Calculated properties

[GGA-PBEsol] La2Zn3InAl4 in P-4m2, neutral In-on-La antisite, 30-atom cell, from the pure elements: energy of formation = 3.33 eV